Simulation summary

We ran a collision-limit estimate on PBE0-D3(BJ) on the gas-phase reaction AuMe(OH2) → AuMe + H2O (remark: not checked against measurements) and found that its log10 of an upper bound on the high-pressure rate constant in s⁻¹ at 200 °C is 8.8, its log10 of an upper bound on the high-pressure rate constant in s⁻¹ at 300 °C is 10.0 and its log10 of an upper bound on the high-pressure rate constant in s⁻¹ at 400 °C is 10.9.
When Pt2 cluster adsorbed on clean TaC(100) (most favorable adsorption geometry found, cluster unreacted with the surface) is calculated with r2SCAN+rVV10 (remark: this method missed its lab check), the cluster binding energy per atom vs. separated adatoms on the surface (positive = bound) is 0.35 eV, the single-atom removal energy, referenced to an isolated adatom on the surface is 0.70 eV, the E$_f$/atom, referenced to the bulk metal is 0.69 eV and the per-atom atomization energy of the supported cluster, to free atoms and the bare surface is 5.42 eV.
We ran r2SCAN+rVV10 on polar orthorhombic (Pca21) Hf0.5Zr0.5O2 with Sc on 6.25% of the cation sites and compensating vacancies on 1.56% of the O sites ((111) film at -1% biaxial strain, one quasi-random Hf15Zr15Sc2O63 cell) (remark: not checked against measurements) and found that its a-axis length is 5.214 Å, its lattice constant b is 5.018 Å and its c-axis lattice parameter is 5.066 Å.
We ran transition-state theory on r2SCAN+rVV10 on one Al adatom on pseudomorphic 2 ML Al/Ru(0001) (remark: not checked against measurements; the adatom is metastable, as it's lower once it enters or rearranges the surface; the added element's arrangement is assumed) and found that its surface-diffusion hop rate per path, lowest-barrier direction, 25 °C is 8.5e+10 s⁻¹ and its surface-diffusion hop rate per path, lowest-barrier direction, 100 °C is 1.8e+11 s⁻¹.
We ran r2SCAN+rVV10 on a Hf$_{0.5}$Zr$_{0.5}$O$_2$(001) thin-film capacitor (polar Pca21 phase, VO$_2$-terminated SrVO$_3$(001) electrodes, short-circuited) (8 cation planes thick, ordered alloy, cubic perovskite SrVO3 strained to fit the film, abrupt single-domain model, polarization counted from cubic fluorite, at the interface that the polarization points toward) (remark: not checked against measurements; the electrode is strained by up to 6.8%; an electrode reconstructed) and found that its N$_{contacts}$/A for O(film)–V(electrode) is 7.6 per nm², its closest O(film)···V(electrode) contact is 1.99 Å, its mean contact distance between the film's oxygen and the electrode's vanadium atoms is 1.99 Å, its N$_{contacts}$/A for Hf(film)–O(electrode) is 11.4 per nm², its shortest distance from a film hafnium atom to an electrode oxygen atom is 2.27 Å and its average Hf(film)–O(electrode) bond length is 2.40 Å.
When a surface Al atom (bonded to 12 Al; 2.3 Å below the surface's top heavy atom; one of 16 alike) of bare Al(111) is calculated with r2SCAN ΔSCF on r2SCAN+rVV10 geometries (remark: its lab check passed, but had no case like this), the Al 2p3/2 core-level binding energy relative to E$_F$ (calibrated against one experimental peak) is 72.63 eV, the Al 2p3/2 core-level shift with respect to the substrate line is -0.02 eV, the initial-state term of ΔE$_B$(Al 2p3/2) relative to the substrate line is -0.04 eV and the Al 2p3/2 XPS shift due to final-state effects, measured from the substrate's own peak is 0.02 eV.
When dissociative electron ionisation of an isolated CrO$_2$Cl(NH$_2$) molecule into CrO$_2$(NH$_2$)⁺, atomic chlorine and 2 outgoing electrons is calculated with B2GP-PLYP-D3(BJ)//ωB97X-D3(BJ) (remark: not checked against measurements), the thermochemical reaction threshold ΔE(0 K) is 12.54 eV.
We ran B2GP-PLYP-D3(BJ)//ωB97X-D3(BJ) on the gas-phase dissociative electron attachment e⁻ + WHCl3 → WHCl2⁻ + Cl (remark: not checked against measurements) and found that its thermochemical reaction threshold ΔE(0 K) is 2.65 eV.
We ran PBEsol on r2SCAN+rVV10 geometries on N in place of O at the 180° domain wall on (100) in polar orthorhombic (Pca21) ZrO2 (with the tetragonal pattern kept and the polar layers in register, charge -1, defect at (0.25, 0.75, 0.25) of the non-polar parent's cell, 3-fold O site, one defect per 51 Å² of wall) (remark: not checked against measurements; uncorrected for its images' field, which can attract the wall) and found that its absolute difference in defect energy between the two domains is 0.003 eV.
When wurtzite Ga$_{0.75}$Sc$_{0.25}$N doped with 2.08% La on the cation sites (σ = 0, single SQS configuration, Ga$_{35}$Sc$_{12}$LaN$_{48}$) is calculated with r2SCAN+rVV10, the mean atomic charge of Ga from Bader analysis is 1.64 e, the mean atomic charge of Sc from Bader analysis is 1.89 e, the mean atomic charge of La from Bader analysis is 1.82 e and the mean atomic charge of N from Bader analysis is -1.71 e.
When a C atom (in C2H4O2; bonded to 2 O and C, and to Si of the surface) of reacted acetic acid (inserted into a surface Si-Si bond) on fluorine-passivated Si(100)-2×1 surface with a single F on every dimer atom (adsorption density 0.85 nm⁻²) is calculated with r2SCAN on r2SCAN+rVV10 geometries (remark: other products may be lower), the ground-state q$_{Bader}$(C) is 0.41 e, the Bader charge on core-ionised C, counting the hole's positive charge is -0.28 e and the Bader electrons gained by the adsorbate upon core-hole creation (overestimates the charge transfer) is 0.36.
When Rh_4 cluster on uncovered β-Mo$_2$N(001) (most favorable adsorption geometry found, cluster unreacted with the surface) is calculated with r2SCAN+rVV10 (remark: this method missed its lab check; rests on an intact structure that is metastable against reacting with the surface; the slab's magnetism may be an artefact), the single-atom removal energy, referenced to an isolated adatom on the surface is 0.39 eV and the dissociation energy into adsorbed 2-atom and 2-atom clusters is 1.30 eV.
We ran HSE06 on Be on In's site next to a vacancy of In in bixbyite In2O3 [Ia-3] (in the lowest form on its migration path) (remark: the pair may not be bound; a rival form or path lies close; not checked against measurements) and found that its lowest principal value of the defect elastic dipole, q = -4, Fermi energy at the valence-band maximum (expansion positive) is 3.2 eV, its elastic dipole tensor, middle principal component, q = -4, E$_F$ at VBM, positive if the defect expands the lattice is 7.5 eV and its largest principal value of the elastic dipole tensor in charge state -4 with the Fermi level at the VBM (positive for lattice expansion) is 11.3 eV.
When the entrance-channel complex of the gas-phase TaI$_5$ + AlH(CH$_3$)$_2$ → TaHI$_4$ + Al(CH$_3$)$_2$I exchange reaction (S = 0) is calculated with ωB97X-D3(BJ), the S − ΣS(free reactants) at 298 K, 1 bar is -163.3 J/(mol K) and the Hirshfeld fragment charge (first reactant) is 0.30 e.
We ran r2SCAN+rVV10 on an unsupported (001) nanosheet comprising 6 cationic layers of t-Hf$_{0.5}$Zr$_{0.5}$O$_2$ (P42/nmc) (indexed with a = 3.6 Å, b = 3.6 Å, c = 5.2 Å, alternating Hf/Zr layers, coverage of 3 H$_2$O per 26 Å² surface cell on each side) (remark: not checked against measurements; the film left that phase as it relaxed, and what it became depends on the search; some molecules are loosely bound and turn easily; sensitive to the arrangement of H) and found that its magnitude of the vacuum-level step across the film is 0.00 eV.
When HfO$_2$:In (Pca2₁, 6.25% cation-site substitution, 1.56% of O sites vacant for charge balance) ((111) film, equibiaxial strain -2%, one SQS realization, cell contents Hf$_{30}$In$_2$O$_{63}$) is calculated with r2SCAN+rVV10, the effective number of nearest neighbors of In is 6.2, the average bond length l$_{av}$ of In is 2.168 Å, the effective number of nearest neighbors of Hf is 6.7, the average bond length l$_{av}$ of Hf is 2.115 Å, the effective number of nearest neighbors of O is 3.4 and the average bond length l$_{av}$ of O is 2.117 Å.
We ran rev-vdW-DF2 on the reaction Ta(CH3O)N* → Ta(CH3O)* + N* on N-terminated ε-TaN(10-11) (remark: this method puts whole depositions too far uphill) and found that its reaction energy for separately adsorbed reactants and products is 0.90 eV.
We ran B2GP-PLYP-D3(BJ)//ωB97X-D3(BJ) on the gas-phase dissociative electron attachment e⁻ + Hf(SiMe3)(OMe)3 → Hf(SiMe3)(OMe)2⁻ + OCH3 (remark: not checked against measurements) and found that its thermochemical reaction threshold ΔE(0 K) is 5.13 eV.
We ran PBEsol on an atomic H adsorbate on the (111)-oriented surface of cubic platinum [Fm$\bar{3}$m] (unreconstructed stepped (332) surface, 12.8 Å wide terraces, close-packed B steps with triangular microfacets, H adsorbed in hcp hollows at the step every 8.3 Å, each bound to 1 edge Pt and 2 terrace Pt) (remark: converged only to about 0.04 eV) and found that its work function minus that of the bare surface is -0.02 eV.
We ran PBE0-D3(BJ) on gaseous Al(iPr-amd)3 (iPr-amd: N,N'-diisopropylacetamidinato) and found that its shortest Al-N bond in the coordination sphere of the central atom is 1.994 Å, its largest Al-N separation between central Al and a ligand N is 2.032 Å, its IAO net atomic charge on the central aluminum atom is 1.04 e and its QTAIM atomic charge q(Al) at the central atom is 2.52 e.
When the reaction Rh(CH3CH(CH2)CH3)F* → Rh(CH3CH(CH2)CH3)* + F* on Al/Rh-terminated RhAl(110) is calculated with harmonic transition-state theory on r2SCAN+rVV10//rev-vdW-DF2 (remark: the same calculation in rev-vdW-DF2 missed its lab check on barriers), the log10 k$_f$(200 °C) in s⁻¹ is 9.7, the log10 k$_f$(300 °C) in s⁻¹ is 10.3, the log10 k$_f$(400 °C) in s⁻¹ is 10.7 and the log10 of the reverse reaction rate per site in s⁻¹ at unit coverages and 300 °C is 7.5.
We ran r2SCAN+rVV10 on dichlorodimethylsilane adsorbed on amorphous Al2O3 with 7.2 OH per nm² (1.11 nm² cell) (remark: one patch of a glass that a learned potential made; the slab has a lower form) and found that its adsorption-induced change in cell dipole moment, positive with the positive end outward is -0.31 e Å, its vibrational zero-point term in the adsorption energy is 0.05 eV and its harmonic adsorption entropy at 250 °C and 1 bar is -186 J/(mol K).
When the band of the bend of NH bonded to two Si (mixed with the torsion of NH2 bonded to Si; the 4th highest in wavenumber of 4 such; one mode per cell) at the reacting site before the step N-HfCl3* + NH3 → N-HfCl2(NH2)* + HCl (earlier: HfCl4 binds at N-H and loses Cl as HCl) on (0001) surface of β-Si$_3$N$_4$ bearing 6.0 NH$_2$ and 6.0 NH per square nanometer (simulation cell of 1.5 nm²) is calculated with rev-vdW-DF2 (remark: such values missed their lab check in r2SCAN+rVV10), the harmonic frequency is 679 cm^-1.
We ran scalar-relativistic r2SCAN on the Xe–Lu pair (neutral atoms, isolated) (lowest state found, E(AB) − E(A) − E(B)) (remark: not checked against measurements) and found that its interaction energy ΔE$_{int}$ at 0.9 Å is 462.5 eV, its interaction energy ΔE$_{int}$ at 1 Å is 300.4 eV, its interaction energy ΔE$_{int}$ at 1.1 Å is 200.2 eV, its interaction energy ΔE$_{int}$ at 1.2 Å is 135.3 eV, its interaction energy ΔE$_{int}$ at 1.3 Å is 93.68 eV and its interaction energy ΔE$_{int}$ at 1.4 Å is 65.30 eV.
We ran HSE06 (relaxed in HSE06) on interstitial H in amorphous In-Ga-Zn-O with an In:Ga:Zn atomic ratio of 3:2:1 (remark: a learned potential made the glass; not checked against measurements; the RPA puts such levels lower in energy) and found that its standard deviation over sites of the (+1/-1) transition level (only hydride configurations counted for charge -1) is 0.16 eV.
We ran r²SCAN on substitutional N on the As site next to a H interstitial defect (N$_\text{As}$–H$_\text{i}$) in zinc blende gallium(III) arsenide (charge +1, C3v symmetry, local vibrational mode: the highest of 4, mainly a stretch of N-H) and found that its change in harmonic wavenumber upon deuteration at the defect's H site is -896.0 cm^-1, its ratio of harmonic wavenumbers before and after replacing the H atom in the defect with deuterium is 1.370 and its harmonic ¹⁴N → ¹⁵N isotope shift for the defect N atom is -7.1 cm^-1.
When a Ti interstitial defect (Ti$_\text{i}$) in Y$_3$Al$_5$O$_{12}$ garnet is calculated with r2SCAN with HSE06 band edges (remark: a lower state may be missing; less sure for a partly filled d or f shell; the host's gap may be too narrow), the ε(+2/+1) − E$_v$ is 5.32 eV, the E$_c$ − ε(+2/+1) is 0.93 eV, the ε(+1/0) − E$_v$ is 5.56 eV and the E$_c$ − ε(+1/0) is 0.69 eV.
We ran HSE06 on Sn monovacancy in a free-standing SnO monolayer (remark: such sites, shapes and spins missed their lab check) and found that its total magnetic moment (spin only) in charge state +2 is 0.0 Bohr magnetons, its total magnetic moment (spin only) in charge state +1 is 1 Bohr magnetons, its total magnetic moment (spin only) in charge state 0 is 0.0 Bohr magnetons, its total magnetic moment (spin only) in charge state -1 is 1 Bohr magnetons and its total magnetic moment (spin only) in charge state -2 is 0.0 Bohr magnetons.
When substitutional Pb on the Si site (Pb$_\text{Si}$) in α-quartz silicon dioxide (charge +1, spin 1/2, about C1 symmetry, nucleus: Si with 4 O at 1.60 to 1.64 Å, 3.79 Å from the atom with the most spin) is calculated with PBEsol on HSE06 geometries (remark: HSE06, which gave the structure, may spread the hole too far; the isotropic part lacks core polarization), the A$_{iso}$(²⁹Si) is 4.77 MHz and the ²⁹Si anisotropic hyperfine parameter b (with A∥ = a + 2b) is -0.30 MHz.
We ran r2SCAN molecular dynamics on the recoil ejection of GeH2 from the surface of dimerized Si$_{0.5}$Ge$_{0.5}$(100) (2×1) precovered with one H per dimer atom and loaded with an additional 3.3 HF per nm² (6.368 eV of recoil energy imparted along the outward normal to the entire GeH$_2$ moiety, attached via 2 Ge–Si bonds with its Ge lying 3.16 Å beneath the topmost atom, 1.22 nm² simulation cell, 0 K, single run) and found that its perpendicular kinetic energy E$_⊥$ of GeH$_2$ at 309.34 fs is 0.11 eV, its perpendicular kinetic energy E$_⊥$ of GeH$_2$ at 405.34 fs is 0.10 eV, its perpendicular kinetic energy E$_⊥$ of GeH$_2$ at 510.34 fs is 0.08 eV and its perpendicular kinetic energy E$_⊥$ of GeH$_2$ at 627.34 fs is 0.06 eV.
When dissociative electron ionisation of an isolated SiCl$_3$Br molecule into SiCl$_2$Br⁺, atomic chlorine and 2 outgoing electrons is calculated with r2SCAN-D4//ωB97X-D3(BJ) (remark: not checked against measurements), the thermochemical reaction threshold ΔE(0 K) is 12.35 eV.
We ran HSE06 at r2SCAN's lattice on Si on Ga's site next to Zn on Ga's site in InGaZnO4 [P2/m] (Ga and Zn ordered in rows, charge 0, C1 symmetry) and found that its interatomic distance d_Si–O from the defect Si, averaged over 4 adjacent O atoms is 1.655 Å.